compound	symmetry	case	functional	minimum distance between the two silicon atoms [Å]
Ge3Bi12Si2Te19	Cm	close pair	r2SCAN+rVV10	2.372
Pd₁₁SiIn₄	Immm	pair arrangement: intermediate	r²SCAN	4.159